[HSE06 on r²SCAN geometries] amorphous InGaZnO₄, H atom (of a hydroxyl; nearest O at 0.995 and 1.76 Å; its O has Zn at 1.94 Å (which has 4 O), Zn at 1.95 Å (4 O), In at 2.56 Å (4 O)) at interstitial H (charge -1; as a hydroxyl; nearest metals Zn at 2.4 Å, Zn at 2.4 Å, Zn at 2.4 Å, Zn at 2.9 Å and Zn at 3.0 Å) (remark: such values missed their lab check, which had only other elements; a learned potential made the glass; metals trap two of the electrons, and in HSE06 such forms are almost never as stable as charge +1; includes a lasting rearrangement of the glass): ²H NMR quadrupolar coupling parameter C_Q = 0.205 MHz, quadrupolar asymmetry parameter η_Q = 0.03